Computed values

Q: What does r2SCAN-L give for Ni_Al (site 2 of 3) in intermetallic La2PtPd3Al4 (space group P-4m2) (1 in 16)?
A: The DOS near EF (about ±0.4 eV) is 0.716 states/eV per atom.

Q: What does PBEsol give for Sb_As in calcium yttrium nickel arsenide CaYNi2As2 (space group P-3m1) (5.56% Sb)?
A: The DOS near EF (about ±0.4 eV) is 0.566 states/eV per atom.

Task: estimate the SOGGA11 result for Ir3RhAl12 (space group Imm2).
Answer: DOS near EF (about ±0.4 eV) 0.215 states/eV per atom and formation energy referenced to the P63/mmc phases of IrAl3 and RhAl3 1.856 meV atom⁻¹

Q: What does PBEsol give for V_Ga[0] (site 1 of 2) in intermetallic MgPt12Ga3 (space group P4/mmm) (32-atom cell)?
A: The DOS near EF (about ±0.4 eV) is 0.701 states/eV per atom.

Q: What does r2SCAN give for C substituting for B in La3Pt9ZnB2 (space group P-3m1) (1 in 4)?
A: The DOS near EF (about ±0.4 eV) is 0.241 states/eV per atom.

Q: What does LAK give for Pd_Cu (site 1 of 4) in intermetallic PtAg3Cu4 (space group Pmm2) (25% Pd)?
A: The DOS near EF (about ±0.4 eV) is 0.312 states/eV per atom.

Q: What does PBEsol give for intermetallic HfRh4NiZn2 (space group P4/mmm)?
A: The DOS near EF (about ±0.4 eV) is 0.722 states/eV per atom, the spin polarisation in the vicinity of the Fermi level is -26.90 % and the max. atomic spin moment ms is 0.876 μB.

Q: What does r2SCAN give for Sb substituting for Sn in TiNi2Sn (space group Fm-3m) (1 in 8)?
A: The DOS near EF (about ±0.4 eV) is 0.582 states/eV per atom.

Q: What does HSE06 give for Ni substituting for Ir (site 1 of 2) in W2Ir3Co3 (space group Amm2) (1 in 12)?
A: The DOS near EF (about ±0.4 eV) is 0.336 states/eV per atom, the spin polarisation in the vicinity of the Fermi level is 31.70 %, the cell spin magnetic moment is 17.53 μB and the max. atomic spin moment ms is 1.954 μB.

Task: estimate the r2SCAN+D3(BJ) result for P_Se (site 6 of 7) in Zr2Hf3Se7Te3 (space group P3m1) (1 in 21).
Answer: DOS near EF (about ±0.4 eV) 0.149 states/eV per atom

Task: estimate the r2SCAN+rVV10 result for Ag_Ca in calcium niobium oxide CaNbO3 (space group R3c) (1 in 6).
Answer: DOS near EF (about ±0.4 eV) 0.294 states/eV per atom

Task: estimate the PBEsol result for Pb substituting for Mg (next to 12 Mg) in Mg14YMn (space group P-6m2) (1 in 42).
Answer: DOS near EF (about ±0.4 eV) 0.575 states/eV per atom, spin polarisation in the vicinity of the Fermi level -16.75 %, cell spin magnetic moment 12.59 μB and max. atomic spin moment ms 4.003 μB

Task: estimate the v2-sregTM result for Na_Cd in cadmium(II) oxide (space group Fm-3m) (6.25% Na).
Answer: DOS near EF (about ±0.4 eV) 0.459 states/eV per atom

Task: estimate the r2SCAN+D3(BJ)-ATM result for the titanium niobium oxide TiNbO4 (space group Pmma).
Answer: DOS near EF (about ±0.4 eV) 0.325 states/eV per atom, spin polarisation in the vicinity of the Fermi level 73.86 % and max. atomic spin moment ms 0.327 μB

Q: What does r2SCAN give for Z-phase CrNbN?
A: The DOS near EF (about ±0.4 eV) is 0.368 states/eV per atom.

Task: estimate the PBEsol+D3 result for P substituting for C (next to 4 Sn) in Sn2Si2CGe3 (space group Cmm2) (25% P).
Answer: DOS near EF (about ±0.4 eV) 0.108 states/eV per atom

Task: estimate the LDA result for F_O (site 1 of 2) in iridium copper oxide Ir2CuO6 (space group P42/mnm) (1 in 24).
Answer: DOS near EF (about ±0.4 eV) 0.674 states/eV per atom

Q: What does PBEsol give for BaSrCaFeO6 (space group F-43m)?
A: The DOS near EF (about ±0.4 eV) is 0.520 states/eV per atom, the spin polarisation in the vicinity of the Fermi level is -38.44 % and the max. atomic spin moment ms is 2.205 μB.

Q: What does r2SCAN give for intermetallic VCr4Mo2 (space group C2/m)?
A: The DOS near EF (about ±0.4 eV) is 0.594 states/eV per atom and the formation energy referenced to the R-3m phases of VMo6 and VCr6 is 55.27 meV atom⁻¹.

Q: What does r2SCAN give for NiCo3Ru (space group Cmcm)?
A: The DOS near EF (about ±0.4 eV) is 1.023 states/eV per atom, the spin polarisation in the vicinity of the Fermi level is -37.06 % and the max. atomic spin moment ms is 1.927 μB.

Task: estimate the LDA result for AlNbCN (space group P3m1).
Answer: DOS near EF (about ±0.4 eV) 0.169 states/eV per atom

Task: estimate the PBEsol result for Zr5Sb3S (space group P-31m).
Answer: DOS near EF (about ±0.4 eV) 0.541 states/eV per atom

Q: What does r2SCAN give for In_Sb in hafnium titanium antimonide HfTiSb (space group P4/nmm) (1 in 8)?
A: The DOS near EF (about ±0.4 eV) is 0.609 states/eV per atom.

Q: What does r2SCAN give for Mn_Ni (next to 2 Ag, 4 Cu, 4 Ni and 2 Sn) in intermetallic Ni8AgCu4Sn3 (space group Pmmm) (1 in 16)?
A: The DOS near EF (about ±0.4 eV) is 0.474 states/eV per atom, the spin polarisation in the vicinity of the Fermi level is -6.51 %, the cell spin magnetic moment is 3.898 μB and the max. atomic spin moment ms is 3.928 μB.